octafluorocyclobutane adsorbed on bare MgO(100), 0.71 intact molecules per nm² by r²SCAN+rVV10 → shortest interfacial F-Mg bond, adsorbate F to substrate Mg 2.52 Å